Simulation summary

In2GaS4 [No. 156]; PBE+D3(BJ); formation energy per atom -0.60 eV atom⁻¹
MoHfCN [No. 160]; DFT (PBE) (remark: doubtful: it includes the strain energy of another functional's geometry); formation energy per atom -0.74 eV atom⁻¹
HgGe4S5 [No. 139]; DFT (PBEsol); formation energy per atom -0.23 eV atom⁻¹
Mg4CuSe5 [No. 139]; SevenNet-0 (machine-learned potential); formation energy per atom -0.94 eV atom⁻¹
NaZn2Ge2 [I4/mmm]; DFT (PBEsol); formation energy per atom -0.09 eV atom⁻¹
Sr2NbSnO6 [No. 83]; MACE-MPA-0 (machine-learned potential); formation energy per atom -2.63 eV atom⁻¹
BaYAs [No. 139]; SevenNet-l3i5 (machine-learned potential); formation energy per atom -0.67 eV atom⁻¹
HfWSi4 [No. 65]; r2SCAN+rVV10 (remark: doubtful: it includes the strain energy of another functional's geometry); formation energy per atom -0.28 eV atom⁻¹
HfZrSi4 [F222]; DFT (PBE); formation energy per atom -0.54 eV atom⁻¹
In4Al2As3Sb3 [C2]; r2SCAN meta-GGA; formation energy per atom -0.34 eV atom⁻¹
AgPO3 [R-3c]; DFT (PBEsol); formation energy per atom -0.81 eV atom⁻¹
WAl5 [P6322]; DFT (PBE); formation energy per atom -0.16 eV atom⁻¹
GaScO3 [No. 156]; MACE-MPA-0+D3(BJ) (machine-learned potential); formation energy per atom -2.81 eV atom⁻¹
BaSrRuHfO6 [F-43m]; DFT (PBE); formation energy per atom -2.54 eV atom⁻¹
zinc silicon nitride (ZnSiN2) [No. 160]; DFT (PBEsol) (remark: doubtful); formation energy per atom -0.58 eV atom⁻¹
ordered NaMg0.5Cd0.5 [No. 194]; r2SCAN+SOC; formation energy per atom 0.01 eV atom⁻¹